First-principles data

formula	symmetry	case	theory	formation energy [eV]
Ni6AuAg3In2	P3m1	neutral In vacancy (13-fold site), relative to the pure elements, supercell of 36 atoms	r²SCAN	2.2